Simulation summary

r²SCAN predicts that Sm3Ga5O12 (Ia-3d) has a Bader partial charge averaged over Sm sites of 2.23 e, a Bader partial charge averaged over Ga sites of 1.95 e and a Bader partial charge averaged over O sites of -1.37 e.

r²SCAN predicts that Ca3Pd2Zn3 (Cmcm, #63) has a Bader partial charge averaged over Ca sites of 1.35 e, a Bader partial charge averaged over Pd sites of -1.31 e and a Bader partial charge averaged over Zn sites of -0.48 e.

r²SCAN+U+rVV10 predicts that orthorhombic VO(SO4)·5H2O has a Bader partial charge averaged over V sites of 2.17 e, a Bader partial charge averaged over H sites of 0.65 e, a Bader partial charge averaged over S sites of 4.08 e and a Bader partial charge averaged over O sites of -1.28 e.

r²SCAN gives Y3Ga4Si2 (C2/m, #12) a Bader partial charge averaged over Y sites of 1.60 e, a Bader partial charge averaged over Ga sites of -0.72 e and a Bader partial charge averaged over Si sites of -0.97 e.

r²SCAN predicts that Ba4Pd3Cu (Pmm2, #25) has a Bader partial charge averaged over Ba sites of 1.12 e, a Bader partial charge averaged over Pd sites of -1.23 e and a Bader partial charge averaged over Cu sites of -0.80 e.

r²SCAN+rVV10 gives K6Br2Cl3F (C2/m, #12) a Bader partial charge averaged over K sites of 0.85 e, a Bader partial charge averaged over Br sites of -0.82 e, a Bader partial charge averaged over Cl sites of -0.85 e and a Bader partial charge averaged over F sites of -0.90 e.

r²SCAN predicts that Pb2OF2 (P42/nmc, #137) has a Bader partial charge averaged over Pb sites of 1.43 e, a Bader partial charge averaged over O sites of -1.22 e and a Bader partial charge averaged over F sites of -0.82 e.

r²SCAN gives Sr3Mg7Pt4 (C2/m) a Bader partial charge averaged over Sr sites of 1.31 e, a Bader partial charge averaged over Mg sites of 1.28 e and a Bader partial charge averaged over Pt sites of -3.23 e.

r²SCAN+U+rVV10 predicts that Rb2CuVBr6 (P-3m1, #164) has a Bader partial charge averaged over Rb sites of 0.87 e, a Bader partial charge averaged over Cu sites of 0.62 e, a Bader partial charge averaged over V sites of 1.60 e and a Bader partial charge averaged over Br sites of -0.66 e.

r²SCAN+rVV10 gives C12H8CdN2O4S (P-421m) a Bader partial charge averaged over N sites of -1.31 e, a Bader partial charge averaged over H sites of 0.11 e, a Bader partial charge averaged over Cd sites of 1.41 e, a Bader partial charge averaged over C sites of 0.16 e, a Bader partial charge averaged over O sites of -1.42 e and a Bader partial charge averaged over S sites of 4.08 e.

r²SCAN predicts that Pd6ZnAl (Cmmm, #65) has a Bader partial charge averaged over Pd sites of -0.41 e, a Bader partial charge averaged over Zn sites of 0.55 e and a Bader partial charge averaged over Al sites of 1.92 e.

r²SCAN gives YScRh2Ga4 (Amm2, #38) a Bader partial charge averaged over Y sites of 1.69 e, a Bader partial charge averaged over Sc sites of 1.60 e, a Bader partial charge averaged over Rh sites of -1.33 e and a Bader partial charge averaged over Ga sites of -0.16 e.

r²SCAN gives Na3Sn2ClF6 (R-3c, #167) a Bader partial charge averaged over Na sites of 0.90 e, a Bader partial charge averaged over Sn sites of 1.51 e, a Bader partial charge averaged over Cl sites of -0.81 e and a Bader partial charge averaged over F sites of -0.82 e.

r²SCAN+rVV10 gives RbLuMnS3 (Cmcm, #63) a Bader partial charge averaged over Rb sites of 0.83 e, a Bader partial charge averaged over Lu sites of 1.97 e, a Bader partial charge averaged over Mn sites of 1.11 e and a Bader partial charge averaged over S sites of -1.30 e.

r²SCAN predicts that Cu5Zn4 (I4/mmm) has a Bader partial charge averaged over Cu sites of -0.12 e and a Bader partial charge averaged over Zn sites of 0.15 e.

r²SCAN predicts that Pd12ZnAl3 (P4/mmm, #123) has a Bader partial charge averaged over Pd sites of -0.49 e, a Bader partial charge averaged over Zn sites of 0.56 e and a Bader partial charge averaged over Al sites of 1.77 e.